Computed values

* Na8Ta9N18 (C2/m), (100) surface: r2SCAN work function 4.53 eV
* YMn2B2C(112) slab (I4/mmm, tetragonal): r2SCAN work function 3.90 eV
* (10-10)-oriented TiMoC<sub>2</sub> surface (#194): r2SCAN work function 3.89 eV
* (120)-oriented Sm<sub>4</sub>RhSn<sub>4</sub> surface (#62): r2SCAN work function 3.40 eV
* (0001)-oriented Hf<sub>2</sub>GeTe<sub>2</sub> surface (#165): r²SCAN+rVV10 work function 5.14 eV
* (301)-oriented Pd<sub>2</sub>Se surface (#62): r2SCAN work function 5.09 eV
* (10-12)-oriented PaCuSi surface (#194): r2SCAN work function 3.70 eV
* (0001)-oriented KSc<sub>3</sub>O<sub>4</sub> surface (#166): PBEsol work function 2.78 eV
* Ni7Pd (Fm-3m), (110) surface: r2SCAN work function 4.52 eV
* (110)-oriented FeCo<sub>5</sub>Al<sub>4</sub> surface (#123): r2SCAN work function 4.92 eV
* (111)-oriented Rh<sub>2</sub>TiSn surface (#139): r2SCAN work function 4.29 eV
* (0001)-oriented Ba<sub>2</sub>Ir<sub>5</sub>Ga<sub>2</sub> surface (#166): r2SCAN work function 2.20 eV